Calculated properties

## cubic Y₂O₃ (Ia-3, No. 206), hydrogen–germanium defect pair (Hᵢ–Ge_Y), charge +2, on the Y site with 6 O at 2.25 to 2.33 Å, atom: Y with 6 O at 2.22 to 2.42 Å and 1 H at 2.33 Å, 2.3 Å from the defect
PBEsol ΔSCF on r²SCAN geometries results
remark: such values missed their lab check, which had only other elements
Y 3d binding energy shift with respect to the corresponding site in the pristine bulk: 0.67 eV
Y 3d XPS chemical shift vs. the mean of all yttrium sites in the defect-free crystal: 0.65 eV

## hexagonal La₂O₃, oxygen–yttrium defect pair (Oᵢ–Y_La), charge +2, on the O site with 4 La at 2.37 to 2.45 Å, atom: Y with 6 O at 2.20 to 2.33 Å, part of the defect
HSE06 ΔSCF on r²SCAN geometries results
remark: such values missed their lab check, which had only other elements
Y 3d core-level shift with respect to Y_La in the 0 charge state: -0.05 eV

## monoclinic HfO₂, yttrium–titanium defect pair (Y_Hf–Ti_Hf), charge -1, atom: Y with 7 O at 2.16 to 2.35 Å, part of the defect
r²SCAN ΔSCF results
remark: such values missed their lab check, which had only other elements
Y 3d core-level shift with respect to Y_Hf in the -1 charge state: 0.19 eV
initial-state Y 3d binding-energy shift with respect to the Y_Hf defect with charge -1: 0.21 eV
final-state relaxation contribution to the Y 3d BE shift (reference: Y on the Hf sublattice at charge -1): -0.02 eV

## wurtzite AlN, nitrogen–yttrium defect pair (Nᵢ–Y_Al), charge -3, atom: Y with 5 N at 2.13 to 2.40 Å, part of the defect
PBEsol ΔSCF on r²SCAN geometries results
remark: such values missed their lab check, which had only other elements
Y 3d core-level shift with respect to Y_Al in the 0 charge state: -1.82 eV

## zircon-type HfSiO₄, yttrium–silicon defect pair (Y_Hf–Si_Hf), charge -1, atom: Y with 8 O at 2.17 to 2.49 Å, part of the defect
HSE06 ΔSCF on r²SCAN geometries results
remark: such values missed their lab check, which had only other elements
Y 3d core-level shift with respect to Y_Hf in the -1 charge state: 0.14 eV

## α-Al₂O₃ (R-3c, No. 167), yttrium–silicon defect pair (Y_Al–Si_Al), charge -1, atom: Y with 6 O at 2.15 to 2.22 Å and 1 Si at 2.61 Å, part of the defect
r²SCAN ΔSCF results
remark: such values missed their lab check, which had only other elements
Y 3d core-level shift with respect to Y_Al in the 0 charge state: -2.30 eV
initial-state Y 3d binding-energy shift with respect to the Y_Al defect with charge 0: -1.98 eV
final-state relaxation contribution to the Y 3d BE shift (reference: Y on the Al sublattice at charge 0): -0.32 eV

## α-quartz GeO₂ (P3₁21, No. 152), yttrium–phosphorus defect pair (Y_Ge–P_Ge), charge 0, atom: Y with 4 O at 2.08 to 2.20 Å, part of the defect
r²SCAN ΔSCF results
remark: such values missed their lab check, which had only other elements
Y 3d core-level shift with respect to Y_Ge in the -1 charge state: 0.95 eV
initial-state Y 3d binding-energy shift with respect to the Y_Ge defect with charge -1: 0.90 eV
final-state relaxation contribution to the Y 3d BE shift (reference: Y on the Ge sublattice at charge -1): 0.05 eV